r²SCAN run on TiGeSi (Cmcm), (151) surface finished: surface energy σ = 1.3 J/m2
r²SCAN run on Ta16Ca7TeO48 (I-42m), (112) slab finished: surface energy σ = 1.2 J/m2
r2SCAN+rVV10 run on TaAg3Te4 (P-43m), (100) slab finished: surface energy σ = 0.4 J/m2
r²SCAN run on GaAu2Mg (P63/mmc), (10-10) slab finished: surface energy σ = 1.1 J/m2
r²SCAN run on NaPt3AgB (P6/mmm), (0001) surface finished: surface energy σ = 1.2 J/m2
r2SCAN+rVV10 run on Sn2PBr (R-3m), (10-14) slab finished: surface energy σ = 0.3 J/m2
r2SCAN+rVV10 run on Ba5BeB2N6 (P4/mmm), (100) surface finished: surface energy σ = 0.8 J/m2
r²SCAN run on HZO (P-4m2), (001) slab finished: surface energy σ = 1.4 J/m2
r2SCAN+rVV10 run on RhTa6Se2 (I4/mmm), (001) slab finished: surface energy σ = 0.2 J/m2
r²SCAN run on HfThN2 (R-3m), (10-17) slab finished: surface energy σ = 1.7 J/m2
r²SCAN run on Bi2TiO5 (P21), (114) surface finished: surface energy σ = 0.7 J/m2
GGA-PBEsol run on rhenium triboride (P-6m2), (20-21) slab finished: surface energy σ = 3.6 J/m2
r²SCAN run on Al2CuCo (Cmme), (111) slab, without spin polarization finished: surface energy σ = 2.0 J/m2
r²SCAN run on Ruddlesden–Popper Sn2Sr3O7 (Cmc21), (100) slab finished: surface energy σ = 0.8 J/m2
r2SCAN+rVV10 run on LGSe (P-4m2), (001) slab finished: surface energy σ = 0.6 J/m2
GGA-PBEsol run on Ga2Ti5 (P21/m), (10-2) slab finished: surface energy σ = 2.1 J/m2
r²SCAN run on paratellurite (tellurium dioxide), (101) slab finished: surface energy σ = 0.4 J/m2
optB86b-vdW run on TiHfTe (P4/nmm), (001) slab finished: surface energy σ = 0.3 J/m2
r²SCAN run on TaRbTeO6 (Imma), (013) slab (remark: may be polar) finished: surface energy σ = 1.2 J/m2
r²SCAN run on Bi2Au2LaCs (P63/mmc), (0001) slab, differently terminated finished: surface energy σ = 0.5 J/m2
r²SCAN run on NiZrB2 (Cmcm), (151) slab, without spin polarization finished: surface energy σ = 2.7 J/m2
r²SCAN run on RuZnLaSr3O8 (Amm2), (011) slab finished: surface energy σ = 0.9 J/m2
r2SCAN+rVV10 run on SnGe9 (I-4), (321) slab finished: surface energy σ = 1.2 J/m2
r²SCAN run on InAs3O9 (P-6c2), (10-10) slab finished: surface energy σ = 0.6 J/m2